Formula	Symmetry	Case	measured	Theory	Remark	Computed electronic band gap [eV]
Cr$_3$Mn$_3$Pt$_2$	P$\bar{6}$m2	constrained to the Mo$_3$Mn$_3$Pt$_2$ lattice	-	r2SCAN	doubtful	0.0
Li6O2ClI	P4/mmm	-	-	PBE	-	4.3
Sn6SiC5	Cm	at 6 GPa	-	r2SCAN	-	0.0
Ru4Pt2NiAl7	P4mm	-	-	TPSS	-	0.0
ordered MoSe$_{0.5}$Te$_{1.5}$	P3m1	+2% [11$\bar{2}$0] uniaxial strain	-	LDA	-	0.4
ScAlAs$_2$	R3m	-	-	PBE	-	1.3
TiVO$_4$	Pc	+1.5% [001] uniaxial strain	-	LDA+U	-	0.9
RbCl	P6$_3$/mmc	-	RbCl (NaCl type, Fm-3m): band gap 8.2 eV	PBE	-	4.6
SnSe$_2$	-	free-standing 2D crystal	-	SCAN	-	1.1
Y$_2$TaAsO$_8$	Cm	-	-	r2SCAN	-	3.1
SnPbSe$_2$	R$\bar{3}$m	biaxially strained by -1.2% in the (10$\bar{1}$0) plane	-	HSEsol	doubtful: the step to a band edge, which was taken from another method's bands, may not hold here	0.0
SnCdZn$_4$O$_6$	Cm	-	-	PBE	-	0.3
ordered PbS$_{0.75}$Se$_{0.25}$	R$\bar{3}$m	pressure: 6 GPa	-	PW91	-	0.3
Cu$_2$HgSiS$_4$	I$\bar{4}$	constrained to the Cu$_2$HgSiSe$_4$ lattice	-	HSE06	doubtful: the step to a band edge, which was taken from another method's bands, may not hold here	1.3
ordered Mg$_{0.2}$Cd$_{0.2}$Zn$_{0.6}$O	R3m	(10$\bar{1}$0) biaxial strain, ε$_∥$ = +3%, ε$_⊥$ = 0	-	LDA	-	0.3
HfNb2CrC4	R3m	-	-	LDA	-	0.0
Zn3InGaO6	R3m	at 5 GPa	Zn3InGaO6 (amorphous): optical gap 2.95 eV (298 K, nominal target composition, film Zn content differs, Tauc plot)	PBE	-	1.1
WO$_3$	P4/nmm	+2.25% [001] uniaxial strain	unstrained WO3 (P21/c): band gap 2.76 eV	GW (G₀W₀@PBE)	-	1.2
Tl$_5$Ga$_3$	C2/m	-	-	LDA	-	0.0
inverse spinel Cd2SnO4	Imma	-	-	r2SCAN	-	0.8
Al$_2$Se$_3$	R3	-	Al2Se3 (defect wurtzite, P63mc): band gap 3.1 eV (300 K)	PBE0@PBE	-	2.7
Hf$_2$ZrSiO$_8$	Pmm2	-	-	vdW-DF2	-	1.9
Ag2CuSn	Pmm2	+2% biaxial strain in the (001) plane	-	r2SCAN	-	0.0
KCaCO$_3$F	P$\bar{6}$m2	biaxially strained by -3.6% in the (0001) plane	-	WC	-	4.7